DFT results

MgIn2GeN4 (I-42m)
functional: r²SCAN
high-frequency dielectric constant: 6.08
ionic contribution to the dielectric constant: 4.63
optical refractive index: 2.47
birefringence δ: 0.030
below-gap reflectance: 0.179
electronic polarizability volume: 16.3 Å³ per formula unit

AgCN4H4 (P-1)
functional: r2SCAN+rVV10
single-axis rms displacement u_rms (Ag, 298 K): 0.166 Å
single-axis rms displacement u_rms (C, 298 K): 0.138 Å
single-axis rms displacement u_rms (N, 298 K): 0.156 Å
single-axis rms displacement u_rms (H, 298 K): 0.201 Å

Cu3TaSe2S2 (Cmm2), hole carriers
functional: r2SCAN+SOC
Seebeck coefficient (1e+18 cm⁻³ doping, 900 K): 747 uV/K
Seebeck coefficient (1e+19 cm⁻³ doping, 900 K): 549 uV/K
Seebeck coefficient (1e+20 cm⁻³ doping, 900 K): 354 uV/K
Seebeck coefficient (1e+21 cm⁻³ doping, 900 K): 174 uV/K

SrCa2BiN (P4/mmm)
functional: HSE
high-frequency dielectric constant: 9.28
optical refractive index: 3.05
birefringence δ: 0.140
below-gap reflectance: 0.256
electronic polarizability volume: 21.7 Å³ per formula unit

MgPt3O6 (Cmmm), evaluated at temperature T = 300 K
functional: r²SCAN
cubic anharmonic force as a percentage of the harmonic force at classical thermal displacements: 12
percentage contribution of four-phonon processes to the scattering of heat-carrying phonons: 7
percentage contribution of tunneling to thermal conductivity: 1

Ga2TeSeS (Cc)
functional: r2SCAN+rVV10
highest lattice vibrational frequency: 405 1/cm
highest Γ-point LO phonon wavenumber: 405 1/cm
phonon band center: 168 1/cm
Debye temperature from the mean phonon frequency: 323 K
widest gap in the phonon density of states: 113 1/cm
zero-point energy: 31.3 meV atom⁻¹

thorium nitride iodide (P4/nmm), evaluated at temperature T = 300 K
functional: r2SCAN+rVV10
lattice thermal conductivity along the a axis: 13 W m⁻¹ K⁻¹
lattice contribution to the b-axis thermal conductivity: 13 W m⁻¹ K⁻¹
LTC along the c-axis: 1.1 W m⁻¹ K⁻¹

ZnAl2Te2Se2 (P1)
functional: r2SCAN+rVV10
average on-site force constant of Zn: 88 N/m
average on-site force constant of Al: 154 N/m
average on-site force constant of Te: 124 N/m
average on-site force constant of Se: 128 N/m